DFT results

With ωB97M-V//ωB97X-D3(BJ), we obtain for Mo(CF3)F5(g) dissociating to MoF5(g) and CF3(g) (remark: not checked against measurements) a bond dissociation energy (BDE) at 0 K of 0.83 eV.
With r2SCAN, we obtain for a Zn atom (bonded to 3 O and 1 H; to 4 O without the defect; 1.71 Å from the defect) at an O vacancy holding two H (charge 0; as two H on metals; the missing O was bonded to 2 Ga and 1 Zn; nearest metals Ga at 1.7 Å, Zn at 2.0 Å, Ga at 2.0 Å, Ga at 3.1 Å and In at 3.4 Å) in amorphous In-Ga-Zn oxide (In:Ga:Zn = 1:3:2) (remark: such values missed their lab check; a learned potential made the glass) a ⁶⁷Zn NQCC (C_Q) of 20.2 MHz and an asymmetry η_Q of the quadrupole coupling tensor of 0.73.
Calculations on YRh3Si2 [Imma] (r2SCAN structure, axes c < a < b) with HSE06 + Boltzmann transport with a constant mean free path (remark: the same calculation in r2SCAN missed its lab check; so anisotropic that a polycrystal's value can lie far from the mean) yield a Hall carrier concentration n_H at 295 K (from the magnitude of the mean R_H) of 0.285 ×10²² cm⁻³ and a Hall mobility at 295 K divided by the mean free path in nm of 5.05 cm2/V·s.
With optB88-vdW//r2SCAN+rVV10, we obtain for HfCl4 adsorbed on a full inhibitor layer of butanethiol (bound by BuSH + OH* → C4H9S* + H2O; 3.3 per nm²), less one molecule per cell, on amorphous HfO2 with 6.7 OH per nm² (1.19 nm² cell) (remark: not checked against measurements; one patch of a glass that a learned potential made) an energy of molecular adsorption, with negative values meaning bound of -1.71 eV.
Calculations on O absorbed interstitially just beneath the Al3Sc(111) surface with Al/Sc termination (O coverage 10.3 atoms/nm² (9 per cell), most weakly bound atom at its most stable site 2.15–4.3 Å below the surface, the rest staying adsorbed) with BEEF-vdW on rescaled rev-vdW-DF2 geometries (remark: the same calculation in rev-vdW-DF2 missed its lab check on pure metals; the layer reconstructs the surface, and other reconstructions may be lower) yield a ΔE vs. O(ads) of 1.39 eV.
Calculations on the F_O defect in a-In-Ga-Zn-O with a cation ratio of In:Ga:Zn = 2:3:1 (in place of an O atom that was bonded to Ga at 1.84 and 1.85 Å and In at 2.16 Å, Fermi level at the bottom of the conduction band, with 1/2 F2 and 1/2 O2 as references) with HISS (remark: a learned potential made the glass; not checked against measurements; one site in one model) yield a defect formation energy, q = +1 of 0.28 eV.
With r2SCAN, we obtain for an O atom (neighbours In at 2.06 Å (which has 4 O), In at 2.14 Å (5 O), In at 2.30 Å (6 O), In at 2.41 Å (6 O); 2.82 Å from the defect) at an O vacancy (charge +1; the missing O was bonded to 3 In; nearest metals In at 2.1 Å, In at 2.3 Å, In at 2.4 Å, In at 2.8 Å and Ga at 3.7 Å) in non-crystalline In-Ga oxide of metal composition In:Ga = 3:1 (remark: a learned potential made the glass; it may ionize in a larger cell; this form is never the stable one in HSE06) a s-orbital spin population in the atom's PAW sphere of 0.008 electrons and a l = 1 projected spin population in the atom's PAW augmentation sphere of 0.057 electrons.
Calculations on the gas-phase reaction SiH3N(CH3)2 → SiHN(CH3)2 + H2 with transition-state theory on CCSD(T)//PBE0-D3(BJ) with Lindemann falloff (remark: the same calculation in ωB97M-V missed its lab check on main-group rates) yield a log10 k(T, p) in s⁻¹ for T = 300 °C, p = 100 Pa, bath gas N2 of -10.0.
With RPBE-D3(0) on r2SCAN+rVV10 geometries, we obtain for defect-free freestanding graphene with one H atom on it (remark: r2SCAN+rVV10 missed the one such barrier measured; partly strain, at r2SCAN+rVV10's lattice constant) a TS energy for crossing the sheet (free-atom reference) of 3.38 eV and an energy relative to ½ H2 (at the transition state for passing through) of 5.67 eV.
With HSE06 on r2SCAN+rVV10 geometries, we obtain for polar orthorhombic (space group No. 29) ZrO2 with Ce on 12.5% of cation sites, the dopants arranged to fill adjacent cation planes normal to c in turn (Zr28Ce4O64 cell relaxed to zero stress, spatially uniform P reversal passing through the tetragonal configuration) (remark: not checked against measurements) an energy barrier for polarization reversal of 17.8 meV per formula unit.
With HSE06//r2SCAN+rVV10, we obtain for the reaction O(surface) + F2(g) → 2 F(surface) + 1/2 O2(g) on α-cristobalite SiO2(101) precovered with 4.9 F/nm², with 2.5 O/nm² each then replaced by 2 F (1.63 nm² supercell) (remark: not checked against measurements) a mean ΔE_rxn from zero up to this coverage of -3.94 eV.
With LDA, we obtain for strontium-doped Hf0.5Zr0.5O2 in the polar Pca2_1 phase, Sr on 3.12% of cation sites with compensating V_O on 1.56% of O sites ((001) growth plane, 0% biaxial strain, disorder represented by a single quasi-random Zr16Hf15SrO63 supercell) (remark: not checked against measurements) an a lattice parameter of 5.207 angstrom, a cell parameter b of 5.003 angstrom and a c-axis lattice constant of 5.038 angstrom.
With transition-state theory on optB88-vdW//r2SCAN+rVV10, we obtain for HfCl4 adsorbed on a full inhibitor layer of methanethiol (bound by MeSH → CH3S* + ½ H2; 6.1 per nm²), less one molecule per cell, on Cu(111) (clean surface) (A = 1.48 nm², P = 10 Pa) (remark: not checked against measurements; the inhibitors move aside, over an unknown barrier; with estimated vibrations) a log10 θ_mol,eq (fractional, non-reactive) at 250 °C of 0.0.
With HSE06 ΔSCF on r2SCAN geometries, we obtain for a germanium substitutional complexed with a gallium substitutional in Si (charge -1, atom: Ge with 3 Si at 2.38 Å and 1 Ga at 2.42 Å, part of the defect) (remark: such values missed their lab check; one k-point can split like atoms by about 0.3 eV) a Ge 2p core-level shift with respect to Ge_Si in the 0 charge state of -0.69 eV.
With RPBE at r2SCAN's lattice, we obtain for interstitial H next to interstitial O in β-Ga2O3 [C2/m] (charge -1, C1 but nearly Cs symmetry) a d(H–O) at the defect of 0.999 angstrom and a d(H···O) from the defect H to the closest acceptor it faces of 1.34 angstrom.
With HISS + transition-state theory with r2SCAN prefactors, we obtain for a substitutional H on an O site in amorphous indium zinc oxide (In/Zn = 1/1) (site mean) (remark: a learned potential made the glass; not checked against measurements; in r2SCAN it would probably ionise first at some sites) a log10(k/s⁻¹) for the lowest-barrier M–H → hydroxyl conversion at 100 °C, q = +1 of -5.2, a log10(k/s⁻¹) for the lowest-barrier M–H → hydroxyl conversion at 250 °C, q = +1 of 0.0 and a log10(k/s⁻¹) for the lowest-barrier M–H → hydroxyl conversion at 400 °C, q = +1 of 2.9.
Calculations on an In atom (with a share of the trapped electrons; neighbours O at 2.05, 2.27, 2.29 and 2.58 Å; nearest metal Zn at 2.59 Å; 4.78 Å from the defect) at an O vacancy holding one H (charge -1; as H on metal; the missing O was bonded to 2 In and 2 Zn; nearest metals Zn at 1.9 Å, In at 1.9 Å, Zn at 2.3 Å, In at 2.6 Å and Zn at 3.7 Å) in a-InGaZnO (In:Ga:Zn = 2:1:3) with r2SCAN (remark: a learned potential made the glass; it may ionize in a larger cell; metals trap two of the electrons, and in HSE06 such forms are almost never as stable as charge +1) yield a s-electron gain inside the atomic sphere vs. the same atom with no defect of 0.19.
Calculations on the gas-phase dissociative ionization e⁻ + ZrCp(NMe2)2 → Zr(NMe2)2 + Cp⁺ + 2 e⁻ with ωB97M-V//ωB97X-D3(BJ) (remark: not checked against measurements; a ground state's spin is unsure; spin-contaminated) yield a reaction threshold energy from thermochemistry at 0 K of 12.82 eV.
With HSE06-D3(BJ)//r2SCAN+rVV10, we obtain for the reaction O-H* + Ru(dmbd)(CO)3 → O-Ru(CO)3(dmbd·H)* (Ru(dmbd)(CO)3 = tricarbonyl(2,3-dimethylbutadiene)ruthenium) on hydroxylated monoclinic ZrO2(-111) facet bearing 4.5 bridging OH groups per square nanometer (surface cell area 1.33 nm²) (remark: r2SCAN+rVV10 missed its lab check on barriers; a higher saddle may lie on the way; a lower path may exist) a surface reaction barrier starting from the adsorbed state of 1.58 eV and an apparent barrier (transition state vs. separated reactants) of 0.46 eV.
With r2SCAN, we obtain for a Ga atom (bonded to 5 O; 3.09 Å from the defect) at an O vacancy holding one H (charge -1; as H on metal; the missing O was bonded to 2 In and 1 Zn; nearest metals In at 1.6 Å, In at 1.8 Å, Zn at 2.2 Å, Zn at 2.6 Å and In at 3.4 Å) in a-InGaZnO4 at a low density of 5.24 g/cm³ (remark: such values missed their lab check; a learned potential made the glass; metals trap two of the electrons, and in HSE06 such forms are almost never as stable as charge +1) a ⁷¹Ga QCC (C_Q) of 12.4 MHz and an asymmetry η_Q of the quadrupole coupling tensor of 0.80.
Calculations on an N dangling bond (backed by two Si) near the interface of Si3N4 on the polar faces of GaN (4.8 Å into the amorphous Si3N4 from interface 2, the N face, (000-1), of GaN against Si3N4, total charge 0, reaction: N• + H2 → N-H + H) with RPBE (remark: one path at one site in one model; not checked against measurements) yield an energy of the initial state with respect to the neutral dangling bond plus free H2 of 0.84 eV, an E_TS − E(DB⁰) − E(H2, gas) of 0.86 eV, an E_FS − E(DB⁰) − E(H2, gas) of 0.53 eV and a reaction energy from isolated reactants to isolated products of 0.18 eV.
Calculations on a pair of neutral Co and Xe atoms in vacuum (lowest electronic state obtained, classical binary collision, repulsive part of the potential only, xenon on cobalt at rest, incident energy in the lab frame) with scalar-relativistic r2SCAN (remark: not checked against measurements) yield a nuclear stopping power per unit atomic number density at 323 eV of 606 eV Å², a nuclear stopping power per unit atomic number density at 968 eV of 1150 eV Å², a nuclear stopping power per unit atomic number density at 3228 eV of 2120 eV Å² and a nuclear stopping power per unit atomic number density at 9683 eV of 3360 eV Å².
Calculations on pentakis(dimethylamido)tantalum adsorbed on a-Al2O3 with a surface OH coverage of 7.2 per nm² (A = 1.11 nm², P = 10 Pa) with transition-state theory on rev-vdW-DF2//r2SCAN+rVV10 (remark: not checked against measurements; crowded by its periodic images; includes a rearrangement of the surface; one patch of a glass that a learned potential made; the slab has a lower form) yield a log10 θ_mol,eq (fractional, non-reactive) at 250 °C of -6.8.
With HSE06 on r2SCAN+rVV10 geometries, we obtain for an unsupported 6-cation-layer (001) slab cleaved from ferroelectric o-Hf0.5Zr0.5O2 (Pca21) (polar axis along [001], Hf and Zr ordered in alternate layers, 1×2 supercell, F⁻ adsorbates (positive face) paired with substitutional F_O (negative face), 1 of each per 53 Å²) (remark: not checked against measurements) an energy of the parent bulk crystal relative to the bulk monoclinic (P21/c) phase of 67.1 meV per cation and a vacuum level on the side the polarization points toward minus that on the opposite side of -0.07 eV.